Within PBE0-D3(BJ)//ωB97X-D3(BJ), the gas-phase dissociative ionization e⁻ + Ga(tBu)2 → Ga(tBu)⁺ + tBu + 2 e⁻ (remark: not checked against measurements) is found to have a thermochemical threshold at 0 K of 7.61 eV.

Within B2GP-PLYP-D3(BJ)//ωB97X-D3(BJ), the gas-phase dissociative electron attachment e⁻ + LaCl2(SMe) → LaCl2⁻ + SMe (remark: not checked against measurements) is found to have a thermochemical threshold at 0 K of 2.46 eV.

Within CCSD(T)//ωB97X-D3(BJ), the gas-phase dissociative electron attachment e⁻ + SH(OEt) → S(OEt)⁻ + H (remark: not checked against measurements) is found to have a thermochemical threshold at 0 K of 1.58 eV.

Within B2GP-PLYP-D3(BJ)//ωB97X-D3(BJ), the gas-phase dissociative ionization e⁻ + Sb(vinyl)2 → Sb(vinyl) + C2H3⁺ + 2 e⁻ (remark: not checked against measurements) is found to have a thermochemical threshold at 0 K of 11.27 eV.

Within PBE0-D3(BJ)//ωB97X-D3(BJ), electron-induced heterolytic cleavage of gas-phase Sb(SH) into the Sb cation and the SH anion (remark: not checked against measurements; an atom's spin-orbit lowering may be too small) is found to have a thermochemical threshold at 0 K of 8.99 eV.

Within B2GP-PLYP-D3(BJ)//ωB97X-D3(BJ), the gas-phase dissociative electron attachment e⁻ + AsH(NMe2) → AsH⁻ + NMe2 (remark: not checked against measurements) is found to have a thermochemical threshold at 0 K of 1.41 eV.

the gas-phase electron-impact dissociative ionization e + SiI₄ → SiI₃⁺ + I + 2e was studied in ωB97M-V//ωB97X-D3(BJ) (remark: not checked against measurements), where its thermochemical threshold at 0 K equals 10.00 eV.

Within ωB97M-V//ωB97X-D3(BJ), dissociative ionization of gaseous Si(NSi₂H₆) by electron impact yielding Si⁺ + NSi₂H₆ + 2 e⁻ (remark: not checked against measurements) is found to have a thermochemical threshold at 0 K of 12.42 eV.

the gas-phase ion-pair formation e⁻ + ZnEt(nPr) → ZnEt⁻ + nPr⁺ (rearranged) + e⁻ was studied in r2SCAN-D4//ωB97X-D3(BJ) (remark: not checked against measurements), where its thermochemical threshold at 0 K equals 9.18 eV.

dissociative electron ionisation of isolated Zr(SH)₃ (products: Zr(SH)₂, SH⁺, 2 e⁻) was studied in B2GP-PLYP-D3(BJ)//ωB97X-D3(BJ) (remark: not checked against measurements; a ground state's spin is unsure), where its thermochemical threshold at 0 K equals 14.34 eV.

Within CCSD(T)//ωB97X-D3(BJ), the gas-phase EI fragmentation pathway CF₃OCH₃ + e⁻ → [CF₃]⁺ + OCH₃ + 2e⁻ (parent molecule: methyl trifluoromethyl ether) is found to have a thermochemical threshold at 0 K of 13.54 eV.

the gas-phase dissociative ionization e⁻ + SiH2(NsBu2) → SiH(NsBu2)⁺ + H + 2 e⁻ was studied in B2GP-PLYP-D3(BJ)//ωB97X-D3(BJ) (remark: not checked against measurements), where its thermochemical threshold at 0 K equals 9.64 eV.

the gas-phase electron-impact dissociative ionization e + AlHBr → AlBr⁺ + H + 2e was studied in B2GP-PLYP-D3(BJ)//ωB97X-D3(BJ) (remark: not checked against measurements), where its thermochemical threshold at 0 K equals 10.43 eV.

the gas-phase dissociative ionization e⁻ + GeH2(NMe2)2 → GeH2(NMe2) + NMe2⁺ + 2 e⁻ was studied in PBE0-D3(BJ)//ωB97X-D3(BJ) (remark: not checked against measurements; a ground state's spin is unsure; the ion is taken intact, though it has a lower isomer), where its thermochemical threshold at 0 K equals 11.50 eV.

the gas-phase dissociative electron attachment e⁻ + Si(NEt2) → Si⁻ + NEt2 was studied in r2SCAN-D4//ωB97X-D3(BJ) (remark: not checked against measurements), where its thermochemical threshold at 0 K equals 2.21 eV.

Within PBE0-D3(BJ)//ωB97X-D3(BJ), the BFCl + H⁻ channel of DEA to gaseous BHFCl (remark: not checked against measurements) is found to have a thermochemical threshold at 0 K of 3.76 eV.

the reaction BCl₃(AsH₃)(g) + e⁻ → BCl₃⁻(g) + AsH₃(g) was studied in PBE0-D3(BJ)//ωB97X-D3(BJ) (remark: not checked against measurements), where its thermochemical threshold at 0 K equals -0.53 eV.

the gas-phase dissociative ionization e⁻ + n-C3F7OCH3 → C2F5 + CH3OCF2⁺ + 2 e⁻ (parent molecule: heptafluoropropyl methyl ether) was studied in ωB97M-V//ωB97X-D3(BJ), where its thermochemical threshold at 0 K equals 11.09 eV.

Within r2SCAN-D4//ωB97X-D3(BJ), the gas-phase electron-impact dissociative ionization e + POBr₂ → POBr⁺ + Br + 2e (remark: not checked against measurements) is found to have a thermochemical threshold at 0 K of 11.88 eV.

the gas-phase dissociative ionization e⁻ + AlH(OSiMe3) → Al(OSiMe3) + H⁺ + 2 e⁻ was studied in PBE0-D3(BJ)//ωB97X-D3(BJ) (remark: not checked against measurements), where its thermochemical threshold at 0 K equals 15.11 eV.

the gas-phase dissociative electron attachment e⁻ + Ta(NtBu)(OH) → Ta(NtBu)⁻ + OH was studied in B2GP-PLYP-D3(BJ)//ωB97X-D3(BJ) (remark: not checked against measurements; spin-contaminated), where its thermochemical threshold at 0 K equals 4.84 eV.

the gas-phase dissociative electron attachment e⁻ + MoMeF2 → MoMeF⁻ + F was studied in ωB97M-V//ωB97X-D3(BJ) (remark: not checked against measurements; a ground state's spin is unsure), where its thermochemical threshold at 0 K equals 4.53 eV.

Within CCSD(T)//ωB97X-D3(BJ), the gas-phase dissociative electron attachment e⁻ + MoClBr4 → MoClBr3 + Br⁻ (remark: not checked against measurements; some of this molecule's thresholds have a large triples correction) is found to have a thermochemical threshold at 0 K of -2.01 eV.

the gas-phase dissociative ionization e⁻ + GaMe(OtBu) → Ga(OtBu) + CH3⁺ + 2 e⁻ was studied in B2GP-PLYP-D3(BJ)//ωB97X-D3(BJ) (remark: not checked against measurements), where its thermochemical threshold at 0 K equals 10.64 eV.

Within ωB97M-V//ωB97X-D3(BJ), the gas-phase dissociative ionization e⁻ + TiO(OH) → Ti(OH) + O⁺ + 2 e⁻ (remark: not checked against measurements; a ground state's spin is unsure) is found to have a thermochemical threshold at 0 K of 20.61 eV.

the OH + F⁻ channel of DEA to gaseous HOF was studied in PBE0-D3(BJ)//ωB97X-D3(BJ) (remark: not checked against measurements), where its thermochemical threshold at 0 K equals -1.28 eV.

Within B2GP-PLYP-D3(BJ)//ωB97X-D3(BJ), the gas-phase ion-pair formation e⁻ + Mo(C4H6)(CO)2 → Mo(CO)2⁻ + 1,3-C4H6⁺ + e⁻ (ligand: butadiene) (remark: not checked against measurements) is found to have a thermochemical threshold at 0 K of 10.71 eV.

Within ωB97M-V//ωB97X-D3(BJ), the gas-phase dissociative ionization e⁻ + IrBr(CO)2 → Ir(CO)2⁺ + Br + 2 e⁻ (remark: not checked against measurements; a ground state's spin is unsure) is found to have a thermochemical threshold at 0 K of 11.65 eV.

the gas-phase dissociative electron attachment e⁻ + SiH2(OMe) → SiH(OMe)⁻ + H was studied in r2SCAN-D4//ωB97X-D3(BJ) (remark: not checked against measurements), where its thermochemical threshold at 0 K equals 1.94 eV.

the gas-phase dissociative electron attachment e⁻ + Co(SiCl3)(CO)4 → Co(CO)4⁻ + SiCl3 was studied in PBE0-D3(BJ)//ωB97X-D3(BJ) (remark: not checked against measurements; the double hybrid and the other functionals disagree), where its thermochemical threshold at 0 K equals -0.09 eV.

the appearance of Cl⁺ from gaseous MnO₃Cl under electron impact (co-products: MnO₃ + 2 e⁻) was studied in r2SCAN-D4//ωB97X-D3(BJ) (remark: not checked against measurements; the double hybrid and the other functionals disagree), where its thermochemical threshold at 0 K equals 15.93 eV.

the gas-phase dissociative ionization e⁻ + SiF2(NEt2) → SiF(NEt2)⁺ + F + 2 e⁻ was studied in r2SCAN-D4//ωB97X-D3(BJ) (remark: not checked against measurements), where its thermochemical threshold at 0 K equals 13.12 eV.